First-principles data

r2SCAN meta-GGA predicts that Mn4NH3 (Pm-3m) has a mass per unit volume of 6.12 g/cm3, an energy above the convex hull of competing phases of 43 meV atom⁻¹, a crystal binding energy relative to isolated atoms of 3.26 eV/atom and a DOS at E_F of 0.46 per eV per atom.

r2SCAN+rVV10 gives the (001) surface plane of Re3HSe4 (Cmcm) a surface energy γ of 0.45 J m-2.

r2SCAN meta-GGA gives V2ReMn (Fm-3m) a site magnetic moment (max.) of 2.65 Bohr magnetons, a volume magnetization μ_0M of 0.04 T and a magnitude of the spin polarization at the Fermi level of 26 %.

r2SCAN+U+rVV10 gives NiMo2O7 (Pc) a site magnetic moment (max.) of 1.69 Bohr magnetons, a volume magnetization μ_0M of 0.00 T and a min(E_non-FM) − E_FM of -1 meV per magnetic atom.

HSE06 hybrid DFT gives TlMg2OsO6 (R-3) a theoretical band gap of 2.27 eV.

r2SCAN meta-GGA predicts that Th2Fe2In (I4/mmm) has a ΔE_f of 0.10 eV/atom.

r2SCAN+U predicts that Ni2PtO4 (P4122) has a site magnetic moment (max.) of 1.67 Bohr magnetons, a volume magnetization μ_0M of 0.00 T and a min(E_non-FM) − E_FM of -34 meV per magnetic atom.

r2SCAN+U gives CoSnO3 (P63mc) (remark: the magnetic order is undecided) a magnetization M of 0.00 Bohr magnetons per atom.

derived from diffusion Monte Carlo on cohesion (with LDA's fixed nodes) and from the RPA on formation and cohesion (on r2SCAN's orbitals) gives B2AsP (I-42d) a RPA underestimate of E_coh of 0.25 eV/atom.

r2SCAN meta-GGA predicts that MnMoO4 (Pnma) has a site magnetic moment (max.) of 4.05 Bohr magnetons, a volume magnetization μ_0M of 0.00 T and a min(E_non-FM) − E_FM of -21 meV per magnetic atom.

r2SCAN meta-GGA gives MgVCoPd5 (P4/mmm) a mass per unit volume of 9.60 g/cm3, an energy above the convex hull of competing phases of 42 meV atom⁻¹, a crystal binding energy relative to isolated atoms of 4.28 eV/atom and a DOS at E_F of 0.69 per eV per atom.

r2SCAN meta-GGA gives Ba3ScInN4 (Pmm2) a ΔE_f of -0.82 eV/atom.